Calculated properties

Q: What does hybrid DFT (HSE06) give for hexagonal Na3Sr3Sb2As [No. 189]?
A: The calculated minimum vertical gap between the valence and conduction bands is 1.67 eV, the calculated E_g (with SOC) is 1.57 eV and the calculated min. direct gap (incl. SOC) is 1.57 eV.

Q: What does r2SCAN+rVV10 give for monoclinic C14H10N2Se [No. 15]?
A: The formation energy from the elements is 0.1 eV per atom.